DFT results

Task: estimate the PW6B95-D3(BJ)//ωB97X-D3(BJ) result for the gas-phase protolysis Cu(P(CH3)3)Cp + CH3OH → Cu(P(CH3)3)(CH3O) + CpH (remark: the same calculation in ωB97M-V missed its lab check on activation energies; the saddle lies below the separated products).
Answer: activation enthalpy at 298 K relative to the separated reactants on the singlet surface 63.4 kJ/mol

Q: What does DFT-PBEsol give for perovskite BaZrO3 with 1 Bi and 1 K for Ba per 8 formula units (most favorable arrangement found, cell and ions relaxed, space group Pm, pseudo-cubic axes with a ≤ b ≤ c, monodomain fixed-strain response at 0 K) (remark: the same calculation in r2SCAN+rVV10 missed its lab check; the cell is polar, so this may be a frozen ferroelectric's response)?
A: The lowest principal static dielectric constant is 36.6, the intermediate principal component of the diagonalized static dielectric tensor is 45.8 and the static dielectric constant εs (largest principal component) is 51.3.

Task: estimate the PBEsol on HSE06 geometries result for the complex formed by chlorine substituting for carbon and vanadium substituting for silicon in 4H-SiC (4H polytype, charge +1, spin 3/2, on the quasi-cubic site of C and the quasi-cubic site of Si, about Cs symmetry, nucleus: Cl with 3 Si at 2.24 to 2.55 Å and 1 V at 2.35 Å, part of the defect, 2.35 Å from the atom with the most spin) (remark: the isotropic part lacks core polarization; in a test radical the isotropic part was over 25% off the all-electron value).
Answer: a_iso(³⁵Cl) 33.3 MHz and ³⁵Cl dipolar hyperfine constant T (A∥ = a_iso + 2T) 0.47 MHz

Task: estimate the rev-vdW-DF2 result for the surface step OCHCH2CO* + O* → OCCH2CO* + OH* on the (100) face of iridium.
Answer: TS C···H distance (bond cleavage) 1.36 Å, dTS(H-O), forming bond 1.28 Å, magnitude of the imaginary vibrational wavenumber at the saddle point, slab kept rigid 1504 cm⁻¹, net QTAIM charge on the adsorbate in the transition state -1.44 e and ZPE correction to the forward barrier -0.15 eV

Q: What does DFT-PBEsol give for (110) cleavage through a layer of interstitial H in Fe (Im-3m) (4.55 H atoms/nm² (1 per 4 primitive surface cells), charge-neutral supercell, cleaved between atomic layers 1.97 Å apart)?
A: The rigid decohesion energy at an opening of 2.2 Å is 4.925 J m-2 and the unrelaxed W_sep at large separation is 5.305 J m-2.

Task: estimate the r²SCAN+rVV10 result for a shorted metal/AlN/metal structure ((0001)-oriented wurtzite film, Ru(0001) electrodes) (8 cation planes thick, hcp Ru strained to fit the film, abrupt single-domain model, with 2/3 N added for each outermost cation at its top interface, polarized away from the top interface, at the interface that the polarization points toward) (remark: not checked against measurements).
Answer: out-of-plane separation Δz between the film's outermost cations and the electrode's terminating plane 2.47 Å, buckling of the interfacial electrode plane 0.08 Å, areal charge density σ of the nearer electrode half from Bader analysis -5.66 e/nm², average Bader charge per N atom in the film's outermost N layer -2.38 e and maximum protrusion of film nitrogen beyond the film's outermost cations -0.63 Å

Task: estimate the DFT (LDA) result for a parallel bilayer of CdI2-type CaCl2 in AbC BcA stacking (sites lettered from the bottom, anions in capitals) (remark: not checked against measurements).
Answer: VBM relative to the vacuum level above -8.131 eV and E_CBM w.r.t. the vacuum above the top surface -2.960 eV

Q: What does r²SCAN on HSE06 geometries give for the complex formed by gallium substituting for silicon and sulfur substituting for oxygen (Ga(Si)–S(O)) in quartz (SiO2) (P3221) (charge 0, spin 1/2, about C1 symmetry, nucleus: Ga with 3 O at 1.76 to 1.79 Å and 1 S at 2.34 Å, part of the defect, 2.34 Å from the atom with the most spin) (remark: the isotropic part lacks core polarization; in a test radical the isotropic part was over 25% off the all-electron value)?
A: The isotropic hyperfine parameter a(⁶⁹Ga) is -44.5 MHz and the Ga-69 dipolar hyperfine constant A_dip (A∥ = A_iso + 2A_dip) is -2.28 MHz.

Task: estimate the LAK with a full core hole on r²SCAN geometries result for an O atom (neighbours Ga at 1.86 Å (which has 4 O), Ga at 1.89 Å (4 O), Ga at 1.98 Å (3 O); 3.29 Å from the defect) at an O vacancy (charge 0; the missing O was bonded to 2 In, 1 Ga and 1 Zn; nearest metals In at 1.7 Å, Ga at 1.8 Å, In at 2.7 Å, Zn at 2.7 Å and Ga at 3.6 Å) in a-InGaZnO (In:Ga:Zn = 3:1:2) (1 eV line broadening, absolute energy scale set by the measured peak of ZnO) (remark: such values missed their lab check; a learned potential made the glass).
Answer: photon energy at which the O K-edge absorption cross section first reaches 0.25 Mb 532.32 eV, intensity-weighted mean energy of the O K-edge absorption (528–548 eV) 538.48 eV, position of the 1st of 3 absorption peaks at the O K edge 535.3 eV, E_peak (O K-edge XAS, 2nd of 3 peaks) 539.1 eV and energy of the 3rd of 3 peaks in the O K-edge XAS spectrum 546.2 eV

Q: What does RPBE on rescaled r²SCAN geometries give for the Rh-F complex formed by replacing two Cu atoms with one Rh and one F in Cu (Fm-3m) (108-site supercell, 4.02 Å apart on lattice sites 3.57 Å apart, no shared host neighbours) (remark: the same calculation in r2SCAN missed its lab check on indium's pairs in Cu and Ag)?
A: The E_bind (> 0 attractive, < 0 repulsive) is 0.006 eV.

Task: estimate the DFT-r2SCAN result for an O atom (bonded to 3 In; 2.67 Å from the defect) at an O vacancy with one H 2.9 Å away (charge -1; as H on metal; the missing O was bonded to 2 In, 1 Ga and 1 Zn; the metals nearest to the vacant site are In at 1.4 Å, Ga at 1.7 Å, In at 2.5 Å, Zn at 2.5 Å and In at 3.6 Å) in a-InGaZnO (In:Ga:Zn = 3:1:1) (remark: such values missed their lab check; a learned potential made the glass; metals trap two of the electrons, and in HSE06 such forms are almost never as stable as charge +1).
Answer: ¹⁷O C_Q 5.94 MHz and electric field gradient asymmetry parameter 0.74

Task: estimate the HSE06 on r²SCAN geometries result for an In atom (bonded to 5 O; 3.93 Å from the defect) at an O vacancy with one H 4.3 Å away (charge -1; as H on metal; the missing O was bonded to 1 In and 2 Ga; the metals nearest to the vacant site are Ga at 1.6 Å, Ga at 1.7 Å, In at 1.8 Å, Ga at 2.7 Å and Ga at 4.2 Å) in a-InGaO (In:Ga = 1:1) (remark: such values missed their lab check, which had only other elements; a learned potential made the glass; metals trap two of the electrons, and in HSE06 such forms are almost never as stable as charge +1; the sign means little, as η is near 1).
Answer: ¹¹⁵In C_Q 201 MHz

Task: estimate the r²SCAN + T-matrix and Boltzmann transport result for oxygen substituting for tellurium (O(Te)) in sphalerite ZnTe (neutral, O relaxed off-center, defect concentration 1 × 10²⁰ cm⁻³) (remark: this method missed its lab check).
Answer: κ_lat(200 K) 10.4 W m⁻¹ K⁻¹, κ_lat(400 K) 6.56 W m⁻¹ K⁻¹ and κ_lat(600 K) 4.75 W m⁻¹ K⁻¹

Q: What does r²SCAN+rVV10 give for RuO4* on rutile SnO2(110) fluorinated with 4.7 on-top and 4.7 bridging F per nm² (undissociated, 0.78 molecules/nm²) (remark: not checked against measurements; depends on the slab's thickness)?
A: The energy of adsorption, negative when adsorption is favorable is -0.47 eV.

Task: estimate the DFT-HSE06 result for the complex formed by tin substituting for indium and zinc substituting for indium (Sn(In)–Zn(In)) in bixbyite In2O3 (charge +1, spin 1/2, on the In site with 6 O at a mean 2.19 Å and the In site with 6 O at a mean 2.19 Å, about C1 symmetry, nucleus: Zn with 4 O at 2.01 to 2.15 Å, part of the defect, 2.63 Å from the atom with the most spin) (remark: a lower, rearranged state exists; the isotropic part lacks core polarization).
Answer: ⁶⁷Zn isotropic hyperfine interaction A_iso -18.8 MHz and axial hyperfine parameter b(⁶⁷Zn) (where A∥ = a + 2b) 1.24 MHz

Q: What does DD-r²SCAN give for the complex formed by magnesium substituting for zinc and a zinc vacancy defect (Mg(Zn)–v(Zn)) in InGaZnO4 (P2/m) (cation-ordered structure, total magnetic moment 1 μB for q = +1 and 0 μB for q = 0) (remark: one charge is never the lowest (negative U); such values missed their lab check)?
A: The Franck–Condon relaxation energy in charge state +1 after a vertical transition from charge state 0 is 1.44 eV, the Huang-Rhys parameter for charge state +1, from the relaxed geometry of charge state 0 is 41, the effective phonon energy at charge +1, +1/0 configuration coordinate is 32 meV, the Franck–Condon relaxation energy in charge state 0 after a vertical transition from charge state +1 is 1.66 eV, the Huang-Rhys parameter for charge state 0, from the relaxed geometry of charge state +1 is 45 and the effective phonon energy at charge 0, +1/0 configuration coordinate is 34 meV.

Q: What does DFT-r2SCAN give for the complex formed by fluorine substituting for oxygen and yttrium substituting for hafnium (F(O)–Y(Hf)) in o-HfO2 (Pca21) (charge-state-specific ground-state geometry) (remark: the supercell may bias an open shell's anisotropy; not checked against measurements)?
A: The biaxial strain coefficient of the formation energy ((001) plane, tensile strain positive) in charge state +1, Fermi energy at the valence-band maximum is -113 meV/% and the formation energy change per unit tensile strain under [100] uniaxial stress, q = +1, EF at the valence band maximum is -19 meV/%.

Q: What does ωB97X-D3(BJ) give for the homogeneous gas-phase protolytic reaction between ZrCl3I and HI producing ZrCl2I2 and HCl?
A: The r(Zr–I) for the bond formed in the first product is 2.64 Å, the Zr–I Mayer bond order in the first product (new bond) is 1.21, the Hirshfeld stockholder charge on the first product's zirconium atom is 0.48 e, the length of the new hydrogen–chlorine bond in the second reaction product is 1.28 Å and the Mayer bond order of the new H-Cl bond in the second product is 0.99.

Q: What does r²SCAN+rVV10 give for the band of the twist of CH2 bonded to C and Ru (mixed with the rock of CH2 bonded to C and Ru; the higher in wavenumber of 2 such; one mode per cell) at the reacting site after the step Ru(dmbd)(CO)3 → Ru(dmbd)(CO)2* + CO* (dmbd = 2,3-dimethylbutadiene) on pristine Mo(110) slab (A_cell = 1.1 nm²) (remark: not checked against measurements; the product may have lower forms)?
A: The infrared intensity I⊥ (per cell, field perpendicular to the surface plane) is 0.4 km/mol.

Task: estimate the TASK on r²SCAN+rVV10 geometries result for a shorted capacitor of polar (Pca21) HfO2 (001) between W(110) electrodes (8 cation planes thick, bcc W strained to fit the film, abrupt single-domain model, polarization counted from cubic fluorite, with 1 O removed for each outermost cation at its top interface, polarized away from the top interface) (remark: not checked against measurements).
Answer: out-of-plane electric field in the film (negative when opposite to the polarization) 4.1 MV/cm

Q: What does DFT-r2SCAN give for Cr(i) migration in B1 MgO (path: the lowest for long-range travel, charge +1) (remark: the supercell may bias an open shell's anisotropy; not checked against measurements)?
A: The lowest principal value of the elastic dipole difference, saddle point minus orientation-averaged ground state (positive = expansive) is -17.1 eV, the middle eigenvalue of ΔP = P_saddle − ⟨P_ground state⟩, with ⟨ ⟩ the average over orientations (positive for lattice expansion) is 6.2 eV and the highest principal value of the activation elastic dipole tensor (saddle point minus orientation-averaged ground state, positive for expansion) is 12.2 eV.

Q: What does DFT-r2SCAN give for P substituting for W in amorphous W50Si20N30 (mean value over the sites sampled) (remark: not checked against measurements; a learned potential made the glass)?
A: The E_sub with μ_P and μ_W set to the bulk elements is 1.25 eV.

Q: What does harmonic transition-state theory on rev-vdW-DF2 give for AlI2* + CuI* -> AlI3* + Cu* on Al/Cu-terminated θ CuAl2 (101) (remark: this method missed its lab check on barriers; a lower path, on which other bonds change too, may exist; only an estimate, as no saddle converged)?
A: The log10 of the forward rate constant in s⁻¹ at 200 °C, per site at unit coverages is 8.4, the log10 of the forward rate constant in s⁻¹ at 300 °C, per site at unit coverages is 9.1, the log10 of the forward rate constant in s⁻¹ at 400 °C, per site at unit coverages is 9.6 and the log10 of the reverse rate constant in s⁻¹ at 300 °C, per site at unit coverages is 9.1.

Task: estimate the DFT-HSE06 result for defect complex of an oxygen vacancy and an added sulfur atom near the a-HfO2/a-InGa3Zn2O8 heterointerface (at a depth of 0.2 Å in amorphous HfO2 from interface 1) (remark: one site in one model; a metastable level; the glass itself may hold the carrier; the passivant doesn't stay bonded at the defect; the defect moves or rebonds away from this site; includes a wider rearrangement of the stack; this method missed its lab check).
Answer: +5/+4 trap level above the valence band edge of amorphous InGa3Zn2O8 1.90 eV